DFT results

* TlMgF<sub>3</sub> fluoroperovskite, P = 8 GPa: r2SCAN+SOC volume per atom 12 Å³ per atom
* SnAlSe<sub>3</sub> in No. 162: PBEsol+D3(BJ) (remark: doubtful: the gap is so narrow that the bands may be inverted) effective mass of electrons 0.33 m_0